DFT results

Formula	System	Method	Average tellurium–oxo bond length [Å]	Mean Te–O(hydroxido) bond length [Å]	Mean count of donated hydrogen bonds to outer-sphere water	Average number of hydrogen bonds accepted from outer-sphere water molecules
[TeO2(OH)2]2- (solvent: water)	singlet seesaw complex	B3LYP-D4/C-PCM with 12 explicit outer waters	1.901	2.176	2	8.5